Simulation summary

compound  space group  functional  result
cubic intermetallic La5Mg2Ru3  I213  DFT (r2SCAN)  Fermi-level density of states 0.41 per eV per atom
rhombohedral potassium thallium indium bromide (K3Tl4InBr8)  R-3m  r²SCAN+rVV10  density of states effective mass for electrons 0.93 m0; 300 K effective density of conduction-band states N_C 2.2e+19 per cm³; E_CB2 − E_CB1 0.00 eV; m_h* 0.37 m0; hole DOS mass m_dh 0.35 m0; N_v at 300 K 5.3e+18 per cm³
tetragonal calcium nickel copper silicide (CaNiCuSi2)  I-4m2  DFT (r2SCAN)  hyperbolic bandwidth 0.00 eV; mean interband ε″ (800–2500 nm) 21
monoclinic Cu3 P1 S1 Se3  Cm  DFT (r2SCAN)  number of electrons in occupied 3d states per Cu atom 9.8; centre of gravity of the occupied Cu 3d states with respect to the top of the valence band -2.29 eV; number of electrons in occupied 3p states per P atom 2.9; number of electrons in occupied 4p states per Se atom 4.6; centre of gravity of the occupied Se 4p states with respect to the top of the valence band -4.06 eV; number of electrons in occupied 3p states per S atom 4.7
triclinic Li4 P1 Te1  P-1  r²SCAN shifted to the HSE06 gap  long-wavelength refractive index 2.47; high-frequency dielectric constant 6.12; refractive index n (λ = 589 nm) 2.80; static electronic birefringence 0.385; birefringence at 589 nm 0.703; optical absorption edge at 1 μm⁻¹ (direct transitions only) 2.43 eV
rhombohedral indium sulfide (In3S4)  R-3m  r²SCAN+rVV10  elastic constant C11 111 GPa; elastic constant C12 46.0 GPa; elastic constant C13 21.9 GPa; elastic constant C33 46.9 GPa; elastic constant C44 13.2 GPa; elastic constant C14 0.6 GPa
NiMn2SnO6  P1  r²SCAN+U  Curie temperature 147 K; mean-field ordering temperature 211 K; Weiss temperature θ_W 134 K; energy width of the spin-wave spectrum 55 meV; spin wave stiffness parameter D_sw 94 meV Å²; exchange stiffness A 2.1 pJ/m
hexagonal yttrium rhodium indium silicide (Y3Rh9In3Si2)  P-62m  DFT (r2SCAN)  Y 4d PDOS at E_F (states/eV/Y atom) 0.30; Rh 4d PDOS at E_F (states/eV/Rh atom) 0.45; In 5s PDOS at E_F (states/eV/In atom) 0.030; In 5p PDOS at E_F (states/eV/In atom) 0.39; Si 3p PDOS at E_F (states/eV/Si atom) 0.20
inverse spinel NiAl2O4  Imma  r²SCAN+U  density of states effective mass for electrons 4.5 m0; 300 K effective density of conduction-band states N_C 2.4e+20 per cm³; energy separation to the next conduction band of the same spin 0.04 eV; m_h* 1.5 m0; hole DOS mass m_dh 4.1 m0; N_v at 300 K 2.1e+20 per cm³
monoclinic cesium calcium manganese chloride (CsCaMnCl6)  C2  r²SCAN+U+rVV10  Mn atomic magnetic moment μ(Mn) 3.78 Bohr magnetons
tetragonal intermetallic Pu2TcAu  P4/mmm  DFT (r2SCAN)  d_NN(Pu–Tc) 2.95 angstrom; d_NN(Pu–Au) 3.19 angstrom
MgCoP  P4/nmm  DFT (r2SCAN)  interband imaginary permittivity ε″ at 0.5 eV 72; interband imaginary permittivity ε″ at 0.75 eV 27; interband imaginary permittivity ε″ at 1 eV 14; interband imaginary permittivity ε″ at 1.25 eV 15; interband imaginary permittivity ε″ at 1.5 eV 13; interband imaginary permittivity ε″ at 2 eV 8.8
orthorhombic lanthanum platinum selenide (La3PtSe2)  Immm  r²SCAN+rVV10  lightness (L*) 53; CIELAB a* 3; colour coordinate b* -3; chroma (C*_ab) 5
CuAt  I4/m  r²SCAN+rVV10  V/N 31.1 A^3/atom
TiV2Si6  C222  DFT (r2SCAN)  interband imaginary permittivity ε″ at 0.5 eV 46; interband imaginary permittivity ε″ at 0.75 eV 26; interband imaginary permittivity ε″ at 1 eV 21; interband imaginary permittivity ε″ at 1.25 eV 18; interband imaginary permittivity ε″ at 1.5 eV 16; interband imaginary permittivity ε″ at 2 eV 24
Y2Ni4GeP3  P4mm  DFT (r2SCAN)  number of electrons in occupied 4p states per Ge atom 3.1; normalized first moment of the occupied Ge 4p projected density of states about E_F -4.00 eV; number of electrons in occupied 3p states per P atom 3.7; normalized first moment of the occupied P 3p projected density of states about E_F -5.16 eV